DFT results

Calculations on FeSb3(PO4)4 (space group Pm) with r²SCAN+U yield a logarithmic derivative of the magnetic moment with respect to volume of 0.01 and a bulk modulus of 36.6 GPa.
Calculations on Fe5 Hf1 (space group F-43m) with r2SCAN yield a logarithmic derivative of the magnetic moment with respect to volume of 0.72 and a bulk modulus of 168 GPa.
With r2SCAN, we obtain for Ag1 Ga2 Sc8 (space group C2/m) a logarithmic derivative of the magnetic moment with respect to volume of 2.17 and a bulk modulus of 64.9 GPa.
Calculations on Fe4 Ni3 Pt4 (space group Immm) with r2SCAN yield a logarithmic derivative of the magnetic moment with respect to volume of 0.45 and a bulk modulus of 212 GPa.
Calculations on Ag2 Bi1 Cu1 F8 (space group P-1) with r2SCAN yield a logarithmic derivative of the magnetic moment with respect to volume of 0.09 and a bulk modulus of 69.0 GPa.
Calculations on Ta4 V9 (space group R-3m) with r2SCAN yield a logarithmic derivative of the magnetic moment with respect to volume of 7.15 and a bulk modulus of 195 GPa.
With r²SCAN+rVV10, we obtain for Cr1 Mo1 Se4 (space group P-6m2) a logarithmic derivative of the magnetic moment with respect to volume of 0.52 and a bulk modulus of 35.1 GPa.
Calculations on Eu2PI (space group R-3m) with r²SCAN+rVV10 yield a logarithmic derivative of the magnetic moment with respect to volume of 0.00 and a bulk modulus of 35.4 GPa.
With r2SCAN, we obtain for ZnPdGaO4 (space group C2/m) a logarithmic derivative of the magnetic moment with respect to volume of 0.16 and a bulk modulus of 180 GPa.
Calculations on Eu1 In2 (space group P63/mmc) with r2SCAN yield a logarithmic derivative of the magnetic moment with respect to volume of -0.02 and a bulk modulus of 42.8 GPa.
With r2SCAN, we obtain for Co1 Fe6 (space group R-3m) a logarithmic derivative of the magnetic moment with respect to volume of 0.65 and a bulk modulus of 174 GPa.
With r2SCAN, we obtain for Al2 Fe1 Mn1 Rh2 Ti2 (space group P-4m2) a logarithmic derivative of the magnetic moment with respect to volume of 5.95 and a bulk modulus of 177 GPa.
Calculations on Mg2 Mn1 Pt9 (space group P4/mmm) with r2SCAN yield a logarithmic derivative of the magnetic moment with respect to volume of 0.41 and a bulk modulus of 212 GPa.
Calculations on Al2 Cr1 Fe1 (space group Fm-3m) with r2SCAN yield a logarithmic derivative of the magnetic moment with respect to volume of 1.32 and a bulk modulus of 126 GPa.
Calculations on Mg2 Mn1 Ni3 (space group P63/mmc) with r2SCAN yield a logarithmic derivative of the magnetic moment with respect to volume of 0.51 and a bulk modulus of 117 GPa.
With r2SCAN, we obtain for Al1 As1 V6 (space group Pm-3) a logarithmic derivative of the magnetic moment with respect to volume of -0.34 and a bulk modulus of 187 GPa.
With r2SCAN, we obtain for Ce2Co15Al2 (space group R-3m) a logarithmic derivative of the magnetic moment with respect to volume of 0.80 and a bulk modulus of 153 GPa.
With r2SCAN, we obtain for B4 Mn2 Ti1 (space group Immm) a logarithmic derivative of the magnetic moment with respect to volume of 1.35 and a bulk modulus of 238 GPa.
With r2SCAN, we obtain for Mg1 Ru4 V3 (space group P4/mmm) a logarithmic derivative of the magnetic moment with respect to volume of 15.4 and a bulk modulus of 198 GPa.
With r2SCAN, we obtain for TiMn2AlC2 (space group P63/mmc) a logarithmic derivative of the magnetic moment with respect to volume of 1.28 and a bulk modulus of 179 GPa.
Calculations on Ti6Rh5Pt (space group Immm) with r2SCAN yield a logarithmic derivative of the magnetic moment with respect to volume of 1.62 and a bulk modulus of 205 GPa.
With r2SCAN, we obtain for Ga2 In1 Ni9 (space group P4/mmm) a logarithmic derivative of the magnetic moment with respect to volume of 1.14 and a bulk modulus of 191 GPa.
With r2SCAN, we obtain for Ba4 Zn3 (space group R-3m) a logarithmic derivative of the magnetic moment with respect to volume of 2.02 and a bulk modulus of 17.6 GPa.
Calculations on Ba3 Ir2 O9 Sc1 (space group P-3m1) with r2SCAN yield a logarithmic derivative of the magnetic moment with respect to volume of 0.10 and a bulk modulus of 172 GPa.